Simulation summary

* an O vacancy holding two H in amorphous InGaZnO4, mean over sites: HISS + transition-state theory with r2SCAN prefactors (remark: a learned potential made the glass; not checked against measurements) log10 of the lowest-barrier hop's rate per second (charge 0, from two H on metals to one H on metal and a hydroxyl, at 100 °C) -6.6, log10 of the lowest-barrier hop's rate per second (charge 0, from two H on metals to one H on metal and a hydroxyl, at 250 °C) -0.9, log10 of the lowest-barrier hop's rate per second (charge 0, from two H on metals to one H on metal and a hydroxyl, at 400 °C) 2.4
* interstitial H in amorphous In-Zn-O with an In/Zn atomic ratio of 1/3, mean over sites: DD-PBE0 + transition-state theory with r2SCAN prefactors (remark: a learned potential made the glass; not checked against measurements; only 7 of 28 sites gave a value; in r2SCAN it would probably ionise first at some sites; a larger cell would probably lower r2SCAN's barrier at most sites) log10 of the lowest-barrier hop's rate per second (charge -1, from H on metal to a hydroxyl, at 100 °C) 0.2, log10 of the lowest-barrier hop's rate per second (charge -1, from H on metal to a hydroxyl, at 250 °C) 3.9, log10 of the lowest-barrier hop's rate per second (charge -1, from H on metal to a hydroxyl, at 400 °C) 6.0
* H interstitial in amorphous Ga2O3, mean over sites: HISS + transition-state theory with r2SCAN prefactors (remark: a learned potential made the glass; not checked against measurements; in r2SCAN it would probably ionise first at some sites) log10 of the lowest-barrier hop's rate per second (charge -1, H moves among the metals, at 100 °C) 0.4, log10 of the lowest-barrier hop's rate per second (charge -1, H moves among the metals, at 250 °C) 4.1, log10 of the lowest-barrier hop's rate per second (charge -1, H moves among the metals, at 400 °C) 6.1